Calculated properties

DFT (r2SCAN) run on LiBC4N4 [P-43m] finished: zz component of the Li electric-field-gradient tensor in its principal axis system = 0.00 ×10²¹ V/m², zz component of the B electric-field-gradient tensor in its principal axis system = 0.00 ×10²¹ V/m², zz component of the C electric-field-gradient tensor in its principal axis system = -4.75 ×10²¹ V/m², ηQ(C) = 0.00, zz component of the N electric-field-gradient tensor in its principal axis system = -8.33 ×10²¹ V/m², ηQ(N) = 0.00
DFT (r2SCAN) run on lithium chromium uranium selenide (Li₂CrUSe₄) [P2/m, #10] finished: zz component of the Cr electric-field-gradient tensor in its principal axis system = 1.05 ×10²¹ V/m², ηQ(Cr) = 0.28, magnitude of e²qQ/h at the Cr site = 3.82 MHz, frequency of the uppermost Cr NQR line = 1.93 MHz
DFT (r2SCAN) run on Al2 Cu2 Fe1 Hf2 Pd1 [P-4m2, #115] finished: zz component of the Pd electric-field-gradient tensor in its principal axis system = -1.01 ×10²¹ V/m², ηQ(Pd) = 0.00, magnitude of e²qQ/h at the Pd site = 16.1 MHz, frequency of the uppermost Pd NQR line = 4.83 MHz, zz component of the Al electric-field-gradient tensor in its principal axis system = -0.42 ×10²¹ V/m², ηQ(Al) = 0.53
DFT (r2SCAN) run on strontium zinc palladium fluoride (SrZnPdF₆) [P312, #149] finished: zz component of the Sr electric-field-gradient tensor in its principal axis system = -1.85 ×10²¹ V/m², ηQ(Sr) = 0.00, magnitude of e²qQ/h at the Sr site = 13.6 MHz, frequency of the uppermost Sr NQR line = 2.27 MHz, zz component of the Zn electric-field-gradient tensor in its principal axis system = 0.59 ×10²¹ V/m², ηQ(Zn) = 0.00
DFT (r2SCAN) run on Sr₃RhGa₃ intermetallic [C2/m, #12] finished: zz component of the Rh electric-field-gradient tensor in its principal axis system = -2.53 ×10²¹ V/m², ηQ(Rh) = 0.89
DFT (r2SCAN) run on CaAu₄Zn₂Ga intermetallic [R-3m, #166] finished: zz component of the Ca electric-field-gradient tensor in its principal axis system = 0.08 ×10²¹ V/m², ηQ(Ca) = 0.00, magnitude of e²qQ/h at the Ca site = 0.080 MHz, frequency of the uppermost Ca NQR line = 0.017 MHz, zz component of the Zn electric-field-gradient tensor in its principal axis system = 6.26 ×10²¹ V/m², ηQ(Zn) = 0.00
DFT (r2SCAN) run on ScZr5P6 [C2/m] finished: zz component of the Sc electric-field-gradient tensor in its principal axis system = -0.14 ×10²¹ V/m², ηQ(Sc) = 0.05, magnitude of e²qQ/h at the Sc site = 0.733 MHz, frequency of the uppermost Sc NQR line = 0.157 MHz
DFT (r2SCAN) run on LaBiSnO6 [P-31c] finished: zz component of the La electric-field-gradient tensor in its principal axis system = -5.24 ×10²¹ V/m², ηQ(La) = 0.00, magnitude of e²qQ/h at the La site = 26.1 MHz, frequency of the uppermost La NQR line = 5.59 MHz, zz component of the Bi electric-field-gradient tensor in its principal axis system = 11.2 ×10²¹ V/m², ηQ(Bi) = 0.00
DFT (r2SCAN) run on Ir1 La1 N1 P1 [P4/nmm, #129] finished: zz component of the La electric-field-gradient tensor in its principal axis system = -9.44 ×10²¹ V/m², ηQ(La) = 0.00, magnitude of e²qQ/h at the La site = 47.0 MHz, frequency of the uppermost La NQR line = 10.1 MHz, zz component of the P electric-field-gradient tensor in its principal axis system = 0.40 ×10²¹ V/m², ηQ(P) = 0.00
DFT (r2SCAN) run on InGa₆Sn intermetallic [Amm2, #38] finished: zz component of the In electric-field-gradient tensor in its principal axis system = 4.61 ×10²¹ V/m², ηQ(In) = 0.59, magnitude of e²qQ/h at the In site = 86.0 MHz, frequency of the uppermost In NQR line = 13.9 MHz, zz component of the Sn electric-field-gradient tensor in its principal axis system = -9.56 ×10²¹ V/m², ηQ(Sn) = 0.15
DFT (r2SCAN) run on La3RhZn [C2/m] finished: zz component of the Rh electric-field-gradient tensor in its principal axis system = -14.3 ×10²¹ V/m², ηQ(Rh) = 0.00, zz component of the Zn electric-field-gradient tensor in its principal axis system = 1.86 ×10²¹ V/m², ηQ(Zn) = 0.10, magnitude of e²qQ/h at the Zn site = 5.48 MHz, frequency of the uppermost Zn NQR line = 1.64 MHz
r2SCAN+rVV10 run on Se4 Te1 V1 [C2/m, #12] finished: zz component of the V electric-field-gradient tensor in its principal axis system = -6.05 ×10²¹ V/m², ηQ(V) = 0.53, magnitude of e²qQ/h at the V site = 7.60 MHz, frequency of the uppermost V NQR line = 1.58 MHz, zz component of the Te electric-field-gradient tensor in its principal axis system = 6.65 ×10²¹ V/m², ηQ(Te) = 0.24
r2SCAN+rVV10 run on cesium manganese selenide (Cs₂Mn₃Se₄) [Ibam, #72] finished: zz component of the Cs electric-field-gradient tensor in its principal axis system = -3.86 ×10²¹ V/m², ηQ(Cs) = 0.60, magnitude of e²qQ/h at the Cs site = 0.320 MHz, frequency of the uppermost Cs NQR line = 0.066 MHz, zz component of the Se electric-field-gradient tensor in its principal axis system = -6.15 ×10²¹ V/m², ηQ(Se) = 0.29
DFT (r2SCAN) run on lanthanum iridium tin phosphide (LaIr₂SnP) [P4/nmm, #129] finished: zz component of the La electric-field-gradient tensor in its principal axis system = -3.95 ×10²¹ V/m², ηQ(La) = 0.00, magnitude of e²qQ/h at the La site = 19.7 MHz, frequency of the uppermost La NQR line = 4.22 MHz, zz component of the Sn electric-field-gradient tensor in its principal axis system = -3.55 ×10²¹ V/m², ηQ(Sn) = 0.00
DFT (r2SCAN) run on Y₄Ru₃Pt intermetallic [P4/mmm, #123] finished: zz component of the Y electric-field-gradient tensor in its principal axis system = 0.38 ×10²¹ V/m², ηQ(Y) = 0.26
DFT (r2SCAN) run on MgAu₂Zn₂ intermetallic [I4/mmm, #139] finished: zz component of the Mg electric-field-gradient tensor in its principal axis system = 1.69 ×10²¹ V/m², ηQ(Mg) = 0.00, magnitude of e²qQ/h at the Mg site = 8.15 MHz, frequency of the uppermost Mg NQR line = 2.45 MHz, zz component of the Zn electric-field-gradient tensor in its principal axis system = -0.83 ×10²¹ V/m², ηQ(Zn) = 0.00